Computed values

Formula; Symmetry; Theory; Result
CdMn2Cl6; C2/m; r²SCAN+U+rVV10; "electron mass (at 15° from the normal to the ab plane) 0.48 m_e; electron mass (along b) 0.50 m_e; electron mass (at 15° from a) 0.76 m_e"
C₁₆H₁₈Cu₃N₂O₁₈P₄; P1̄; r²SCAN+rVV10; electron mass (at 4° from [110]) 29 m_e
BPSe₄; I4̄; DFT-r2SCAN; "electron mass (in the ab plane) 1.2 m_e; electron mass (along c) 0.80 m_e"
Cs₃TlMg₂Br₈; P3̄m1; r²SCAN+rVV10; "electron mass (in the ab plane) 1.5 m_e; electron mass (along c) 3.5 m_e"
NaCoRuCl6; C2; r²SCAN+U; "electron mass (at 5° from [101]) 37 m_e; electron mass (along b) 42 m_e"
Ca₄MgTe₅; R3̄m; r²SCAN+rVV10; "electron mass (in the ab plane) 0.39 m_e; electron mass (along c) 0.46 m_e"
FrNiCoF₆; Imma; r²SCAN+U; electron mass (along a) 3.1 m_e
Ca2CrN3; P-1; DFT-r2SCAN; "electron mass (at 35° from the normal to the ab plane) 1.0 m_e; electron mass (at 24° from a) 2.2 m_e; electron mass (at 35° from the normal to the ac plane) 4.2 m_e"
CsSnICl₂; P2₁/m; r²SCAN+rVV10; "electron mass (along a) 0.13 m_e; electron mass (along b) 3.2 m_e"
orthorhombic bismuth metasilicate; Cmc2₁; DFT-r2SCAN; "electron mass (along c) 0.37 m_e; electron mass (along b) 0.37 m_e; electron mass (along a) 3.3 m_e"
Na₂TlCl₃; Pmc2₁; r²SCAN+rVV10; "electron mass (along a) 0.36 m_e; electron mass (along c) 1.2 m_e; electron mass (along b) 3.2 m_e"
RbZnAlAs₂; Cmme; r²SCAN+rVV10; "electron mass (along c) 0.23 m_e; electron mass (along a) 0.24 m_e; electron mass (along b) 2.9 m_e"
K₄NdEr₃Se₈; R3̄m; r²SCAN+rVV10; "electron mass (in the ab plane) 0.50 m_e; electron mass (along c) 0.78 m_e"
potassium dithorium phosphate; C2/c; DFT-r2SCAN; "electron mass (at 27° from c) 18 m_e; electron mass (along b) 41 m_e; electron mass (at 13° from [101]) 42 m_e"
GaAlTeO₆; P4₂nm; DFT-r2SCAN; "electron mass (in the ab plane) 0.37 m_e; electron mass (along c) 0.33 m_e"
Rb₃TlNp₂Se₆; C2/m; r²SCAN+rVV10; "electron mass (along b) 6.0 m_e; electron mass (at 20° from [101]) 21 m_e"